{"formula": "B2 HfOs(110)", "case": "slab thickness = 11.4 Å", "xc": "GGA-PBE", "WF [eV]": 4.51}
{"formula": "thallium(I) oxide", "case": "neutral missing O atom (v_O) in a sheet, 36-atom host supercell, O-rich regime", "xc": "r2SCAN+D3(BJ)-ATM", "remark": "doubtful: it includes the strain energy of another functional's geometry", "formation energy E_f [eV]": 2.61}
{"formula": "tin disulfide", "sg": "Fd-3m, no. 227", "expt.": "SnS2 (P-3m1): formation enthalpy = -40 kcal/mol (298 K)", "xc": "GGA-PBE", "E_f [eV per atom]": -0.37}
{"formula": "Al2B4PN5", "sg": "C222, no. 21", "xc": "GGA-PBEsol", "remark": "doubtful", "CBM effective mass [m₀]": 0.39}
{"formula": "fluorite-type cobalt disilicide(111)", "sg": "Fm-3m, no. 225", "case": "slab thickness = 12.4 Å", "xc": "GGA-PBE", "DOS at the Fermi level [states/eV per atom]": 0.585}
{"formula": "ordered AlAs0.5Sb0.5", "sg": "R3m, no. 160", "case": "neutral missing Sb atom (v_Sb), 28-atom simulation cell", "xc": "GGA-PBE", "net spin magnetisation per cell [Bohr magnetons]": 0.917, "largest local magnetic moment (spin contribution) [Bohr magnetons]": 0.046}
{"formula": "AgSe3", "sg": "Im-3m, no. 229", "xc": "GGA-PBEsol", "highest zone-center phonon frequency of the computed cell [1/cm]": 161.0}
{"formula": "ordered CaSe0.5Te0.5(11-20)", "sg": "R-3m, no. 166", "case": "slab thickness = 4.4 Å", "xc": "HSE06 hybrid DFT", "valence band maximum below the vacuum level [eV]": 5.42}